{"formula": "CrY", "sg": "Pbcm, no. 57", "xc": "r2SCAN", "formation energy [eV per atom]": 0.05}
{"formula": "TcTaSb", "sg": "F-43m, no. 216", "xc": "r2SCAN", "formation energy [eV per atom]": -0.05}